[PET-OMat-S (machine-learned potential)] CaYPd2As2 (P-3m1, #164) (remark: without LO-TO splitting): maximum zone-center phonon frequency (no LO-TO splitting) = 226 cm^-1
[r2SCAN] ordered Hf0.8Zr0.2Ni (P4/mmm, #123): ρ = 11.54 g/cm^3, average nearest-neighbor distance = 2.707 Å, a-axis length = 3.143 Å, unit cell dimension c = 16.00 Å, average distance from the Ni site to the atoms in its nearest-neighbour shell = 2.845 Å